DFT results

Task: estimate the r2SCAN result for MnPdHg8 (I4/mmm, tetragonal).
Answer: maximum local magnetic moment 3.91 μB, saturation magnetic polarisation J_s 0.00 T, magnitude of the spin polarisation P at the Fermi energy 0.0 % and energy by which FM order is favored over the best competing order -249 meV per magnetic atom